Compound, Space group, Case, Method, Remark, E_f [eV]
Ga2TeSe, P3m1, "neutral Te vacancy (site 2 of 2), 32-atom cell, from the pure elements", PET-OMat-S (machine-learned potential), doubtful: it includes the strain energy of another functional's geometry, 1.84
Si7Ge, Cm, "neutral Ge vacancy, 32-atom cell, Ge-rich", AM05, doubtful: it includes the strain energy of another functional's geometry, 2.66
NaCl-type indium monotelluride, -, "neutral Te vacancy defect (VTe), in the indium-rich limit, using a cell of 32 atoms", MACE-MPA-0 (machine-learned potential), -, 0.53
cuprite-type Ag2O, Pn-3m, "neutral Ag vacancy, 48-atom cell, Ag-rich", optB88-vdW, doubtful: it includes the strain energy of another functional's geometry, -0.14
YScInN3, No. 156, "neutral In vacancy defect (VIn) (site 2 of 2), supercell size: 36 atoms, reference: pure elements", MACE-MPA-0 (machine-learned potential), -, 1.96
Ge3Si3N8, No. 146, "neutral O interstitial defect (O_i), supercell size: 28 atoms, reference: pure elements", PBE+D3(BJ), doubtful: it includes the strain energy of another functional's geometry, 0.67
rutile germania, -, "neutral O vacancy defect (VO), in the oxygen-rich limit, using a cell of 24 atoms", r2SCAN, -, 5.18
B27 titanium monosilicide, -, "neutral interstitial Ti (Ti_i), in the titanium-rich limit, using a cell of 32 atoms", PBEsol, doubtful: it includes the strain energy of another functional's geometry, 5.09
Li2PdAl, No. 216, "neutral Li-on-Pd antisite defect (LiPd), supercell size: 32 atoms, reference: pure elements", PBE, -, 1.78
In2GaAlO6, No. 146, "neutral In vacancy defect (VIn) (site 2 of 2), supercell size: 40 atoms, reference: pure elements", LDA, doubtful: it includes the strain energy of another functional's geometry, 7.98
Pb2SSe, No. 166, "neutral S vacancy defect (VS), supercell size: 28 atoms, reference: pure elements", PBEsol, doubtful, 1.75
TaTi3Si4, No. 47, "neutral Ta vacancy defect (VTa), supercell size: 32 atoms, reference: pure elements", PET-OMAD-S (machine-learned potential), -, 1.27
Ga5AlPAs5, Pm, "neutral Al-on-Ga antisite (site 2 of 5), 24-atom cell, from the pure elements", r2SCAN, doubtful: it includes the strain energy of another functional's geometry, -0.38
α-quartz silicon dioxide, -, "neutral Li interstitial defect (Li_i), in the oxygen-rich limit, using a cell of 27 atoms", LAK, doubtful: it includes the strain energy of another functional's geometry, 1.67
Zn2SSe, No. 160, "neutral Zn-on-S antisite defect (ZnS), supercell size: 28 atoms, reference: pure elements", MACE-MPA-0 (machine-learned potential), -, 3.66
SnOS, No. 198, "neutral S vacancy defect (VS), supercell size: 24 atoms, reference: pure elements", TPSS, doubtful: it includes the strain energy of another functional's geometry, 1.37
aluminum nitride, No. 216, "neutral H interstitial defect (H_i), in the nitrogen-rich limit, using a cell of 32 atoms", LDA, doubtful: it includes the strain energy of another functional's geometry, 2.67
epsilon-FeSi-type nickel monosilicide, -, "neutral Ni-on-Si antisite defect (NiSi), in the nickel-rich limit, using a cell of 32 atoms", SevenNet-l3i5 (machine-learned potential), -, -2.02
Os4Cd3Si3, No. 12, "neutral Cd-on-Os antisite defect (CdOs) (next to 5 Cd, 4 Os and 4 Si), supercell size: 30 atoms, reference: pure elements", PBEsol, -, -0.09
BeCd3S2Se2, No. 156, "neutral Cd vacancy defect (VCd) (next to 4 Se), supercell size: 32 atoms, reference: pure elements", SevenNet-l3i5 (machine-learned potential), -, 2.42
Ge15Si, No. 6, "neutral Si-on-Ge antisite defect (SiGe) (site 8 of 15), in the silicon-rich limit, using a cell of 32 atoms", MACE-MPA-0 (machine-learned potential), -, 0.05
WMo, No. 74, "neutral W vacancy defect (VW), in the tungsten-rich limit, using a cell of 36 atoms", r2SCAN, -, 3.27
rhombohedral cesium germanium triiodide, -, "neutral Cs vacancy defect (VCs), supercell size: 45 atoms, reference: pure elements", PBEsol+D3, doubtful: it includes the strain energy of another functional's geometry, 4.27
Pb5CdTe6, No. 2, "neutral Te vacancy defect (VTe) (next to 6 Pb), supercell size: 24 atoms, reference: pure elements", PBE, -, 1.99